DFT results

BaPd (Cmcm) was studied in DFT (PBEsol), where its compression modulus equals 36 GPa.
Within DFT (r2SCAN), Sc3Ti2Ge3(021) (Cmcm) is found to have a surface energy per unit area of 1.43 J/m².
The (10-11) surface of La12RuIr6 (R-3) was studied in DFT (r2SCAN), where its surface energy per unit area equals 0.86 J/m².
NaBiO3 (C2/m) was studied in r2SCAN+rVV10, where its net magnetic moment μ equals 0.00 Bohr magnetons per atom.
Within DFT (r2SCAN), FeCoGa6 (Cmmm) is found to have a volume of 15.5 Å³/atom.
Within DFT (r2SCAN), Li2Nd2Ge3(010) (Cmcm) is found to have a surface energy per unit area of 1.09 J/m².
Within HSE06 with spin-orbit coupling, B5C6N5 (P-6m2) is found to have a calculated band-gap energy of 0.00 eV.
Within DFT (r2SCAN), MgVN2 (P2/c) is found to have a volume of 9.4 Å³/atom.